First-principles data

Task: estimate the r²SCAN+D3(BJ) result for SnGeSSe3 (space group P3m1).
Answer: electron band mass 0.38 mₑ

Task: estimate the MACE-MPA-0 (machine-learned potential) result for KNaSe (space group P4/nmm, no. 129).
Answer: C44 10.03 GPa, VRH Poisson's ratio 0.269, longitudinal sound velocity vl (polycrystalline) 3.643 km/s, transverse sound velocity vt of the polycrystalline aggregate 2.047 km/s and elastic Debye temperature θD 219.4 K

Q: What does PET-OMat-S (machine-learned potential) give for RbNaGa2Si2 (space group P4mm, no. 99)?
A: The frequency of the lowest Γ-point optical mode (negative values denote imaginary frequencies) is 48.92 cm^-1.

Task: estimate the HSE06@PBE result for NaSrP (space group P-62m, no. 189) (cell parameters taken from NaBaP).
Answer: theoretical direct gap Eg,dir 1.724 eV

Task: estimate the PBEsol result for BaScCuS3 (space group Cmcm) (remark: without LO-TO splitting).
Answer: ω_max(Γ) 314 cm^-1

Q: What does PET-OMAD-S (machine-learned potential) give for AlMoPt6 (space group P4/mmm, no. 123)?
A: The bulk elastic modulus is 252 GPa.

Task: estimate the PBEsol result for WMo3N4 (space group P3m1, no. 156).
Answer: volume per atom 11.5 Å³/atom

Q: What does PBE0 give for Zn2SSe (space group P3m1, no. 156) (+0.75% uniaxial deformation along [0001])?
A: The theoretical Eg is 3.28 eV.

Task: estimate the SevenNet-l3i5 (machine-learned potential) result for Cd4Mg2Se3STe2 (space group C2, no. 5).
Answer: volume per atom 30.4 Å³/atom

Task: estimate the rVV10 result for Cu5Al3 (space group Cmmm, no. 65).
Answer: density of electronic states g(E) within roughly 0.2 eV on either side of the Fermi level 0.226 states/eV per atom

Q: What does WC give for KNaLiVTe4 (space group I-4, no. 82)?
A: The heat of formation is -0.59 eV/atom.

Task: estimate the PBEsol+SOC result for Mo3Co2Ni (space group P-6m2, no. 187).
Answer: magnetization M 0.15 Bohr magnetons per atom